Simulation summary

Crystal; Space group; Case; Functional; Remark; Result; expt.
Cd5SeTe4; R3m; (11-20) surface, 9.2 Å film; GGA-PBE; -; surface energy 0.19 J/m^2; -
Zn5S2Te3; R3m, rhombohedral; -; r²SCAN; -; calculated minimum direct band gap 0.789 eV; -
GeSi11; Pmm2, orthorhombic; neutral vacancy on the silicon sublattice (V_Si) (site 3 of 7), 24-atom simulation cell; HSE; doubtful: the step to a band edge, which was taken from another method's bands, may not hold here; calculated highest occupied to lowest unoccupied eigenvalue gap 0.000 eV; -
Hf3WC4; R-3m, rhombohedral; neutral vacancy on the tungsten sublattice (V_W), 32-atom simulation cell, with respect to the elemental phases; MACE-MPA-0 (machine-learned potential); -; defect formation enthalpy ΔH_f 4.51 eV; -
LaCo2Ge2; I4/mmm, tetragonal; -; GGA-PBEsol; -; atomic volume 16.5 Å³/atom; -
half-Heusler LaPtBi; -; neutral boron in an interstitial position (B_i), 24-atom simulation cell, with respect to the elemental phases; r2SCAN+D3(BJ); doubtful: it includes the strain energy of another functional's geometry; defect formation enthalpy ΔH_f 3.37 eV; -
ZnSnN2; R3m, rhombohedral; carbon substituting for nitrogen (C_N) (next to 3 Sn and 1 Zn), 1 out of 14; GGA-PBEsol; -; calculated highest occupied to lowest unoccupied eigenvalue gap 0.000 eV; -
PdNi(10-10) surface; R-3m, rhombohedral; film thickness 4.7 Å; PET-OMat-S (machine-learned potential); -; surface energy 1.67 J/m^2; -
HfZrO4; P21; -; GGA-PBEsol; -; "a 5.113 Å; unit cell dimension b 5.194 Å; lattice constant c 5.279 Å; ρ 8.018 g/cm3; average nearest-neighbor distance ⟨d_NN⟩ 2.078 Å; angle β between the conventional lattice vectors a and c 99.58 °"; -
Co2CSe; Pmn21, orthorhombic; -; MACE-MPA-0 (machine-learned potential); -; lowest ω_opt(Γ) (< 0 if imaginary) 70.73 1/cm; -
Ta6CN2; P312, trigonal; -; r²SCAN; -; "electronic DOS in a window of about ±0.4 eV centered on the Fermi energy 0.289 states/eV per atom; modulus of rigidity (Hill average) 162.2 GPa; Young's modulus (Voigt–Reuss–Hill average) 411.4 GPa; maximum phonon frequency at Γ (simulation cell) 682.5 1/cm"; -
ZrTiSi2(010) surface; Pmn21, orthorhombic; film thickness 20.1 Å; GGA-PBEsol; -; work function 2.66 eV; -
fluorite-type CoSi2; Fm-3m; (111) surface, 15.3 Å film; RPBE; -; electronic DOS in a window of about ±0.2 eV centered on the Fermi energy 0.466 states/eV per atom; -
WPBr; R3m, rhombohedral; -; PBE+D3(BJ); -; atomic volume 18.4 Å³/atom; -
Sb2STe2; P3m1, trigonal; chlorine substituting for sulfur (Cl_S) (site 2 of 3), 1 out of 9; PBEsol+D3; doubtful: it includes the strain energy of another functional's geometry; substitution energy -0.37 eV; -
W3GeSi5; Imm2; -; GGA-PBE; -; electronic DOS in a window of about ±0.4 eV centered on the Fermi energy 0.162 states/eV per atom; -
Au6AsPS6; R3, rhombohedral; -; PET-MAD-S 1.6 (machine-learned potential); -; atomic volume 22.1 Å³/atom; -
BiVN2F2; Cmmm, orthorhombic; -; GGA-PBE; -; atomic volume 14.3 Å³/atom; -
YSc4InN6; C2, monoclinic; neutral indium-on-scandium antisite (In_Sc) (site 1 of 4), 36-atom simulation cell, with respect to the elemental phases; r²SCAN; -; defect formation enthalpy ΔH_f 4.60 eV; -
CoNiSi4(101) surface; P4/mmm, tetragonal; film thickness 9.2 Å; MACE-MPA-0 (machine-learned potential); -; surface energy 1.33 J/m^2; -
Hg4ZnTe5(100) surface; I-4m2, tetragonal; film thickness 7.0 Å; DFT-LDA; doubtful: it includes the strain energy of another functional's geometry; surface energy 0.28 J/m^2; -
brookite TiO2; Pbca; (010) surface, 13.9 Å film; DFT-LDA; -; electron affinity χ 5.78 eV; TiO2 (rutile, P42/mnm): electron affinity = 4 eV
K2NaSb; P63mc, hexagonal; -; r²SCAN; -; calculated band gap 0.75 eV; -
B1 LiCl; -; -; DFT-LDA; -; E_form -2.04 eV atom⁻¹; formation enthalpy = -408.6 kJ/mol (298 K)
Ta3NbO10; Amm2, orthorhombic; neutral vacancy on the oxygen sublattice (V_O) (site 4 of 6), 28-atom simulation cell; GGA-PBE; -; "average outward displacement of the defect's nearest neighbors 0.420 Å; maximum change in position of a host atom 0.789 Å"; -
Sc4AlGa3O12; R3, rhombohedral; -; GGA-PBEsol; -; E_form -2.89 eV atom⁻¹; -
KRbSn2O3; R-3m, rhombohedral; -; DFT-LDA; -; "directionally averaged hole effective mass (harmonic mean) 0.159 m₀; modulus of rigidity (Hill average) 24.94 GPa; Young's modulus (Voigt–Reuss–Hill average) 60.10 GPa; elastic constant C11 89.61 GPa; elastic constant C12 26.34 GPa; elastic constant C13 7.35 GPa"; -
AlN; -; selenium substituting for nitrogen (Se_N), (0001)-oriented, in-plane biaxial strain of +0.75%, 1 of 18 sites doped; MACE-MPA-0 (machine-learned potential); -; substitution energy 3.50 eV; -
PbSbAsO6; P312, trigonal; -; GGA-PBE; -; "a 5.186 Å; lattice constant c 5.505 Å; ρ 6.472 g/cm3; average nearest-neighbor distance ⟨d_NN⟩ 1.977 Å; minimum interatomic distance 1.884 Å"; -
PtSeTe; P3m1, trigonal; -; GGA-PBEsol; -; "a 3.913 Å; lattice constant c 4.953 Å"; -
TaPt3; Pmmn, orthorhombic; -; r²SCAN; -; calculated band gap 0.00 eV; -
GeBiSbSe4; R3m, rhombohedral; sheet, number of layers: 1; DFT-LDA; -; E_form -0.20 eV atom⁻¹; -